Computed values

At the HISS level, P replacing N (P_N) in β-silicon nitride (on the N site with 3 Si neighbours at a mean 1.74 Å, net spin 1 μB at charge +1 and 0 μB at charge 0, in a metastable form at charge +1) (remark: one charge is never the lowest (negative U)) shows a mass-weighted displacement ΔQ between charge states +1 and 0 of 3.96 amu^½ Å and a largest single-atom relaxation between charge states +1 and 0 of 0.64 Å.
According to HSE06, In on Si's site in diamond cubic Si (space group Fd-3m) (net spin 1 μB at charge 0 and 0 μB at charge -1) (remark: depends on the cell's size) has a mass-weighted displacement ΔQ between charge states 0 and -1 of 0.72 amu^½ Å and a largest single-atom relaxation between charge states 0 and -1 of 0.04 Å.
At the r2SCAN level, a Ga-on-N antisite defect (Ga_N) in α-gallium nitride (net spin 2 μB at charge 0 and 1 μB at charge -1) shows a mass-weighted displacement ΔQ between charge states 0 and -1 of 1.75 amu^½ Å and a largest single-atom relaxation between charge states 0 and -1 of 0.10 Å.
According to DD-r2SCAN, Mg on Hf's site in monoclinic HfO2 (space group P21/c) (net spin 1 μB at charge -1 and 0 μB at charge -2) (remark: one charge is never the lowest (negative U)) has a mass-weighted displacement ΔQ between charge states -1 and -2 of 3.21 amu^½ Å and a largest single-atom relaxation between charge states -1 and -2 of 0.17 Å.